Computed values

r2SCAN run on AuCuSb [P213] finished: DOS within ~0.4 eV of EF = 0.403 states/eV per atom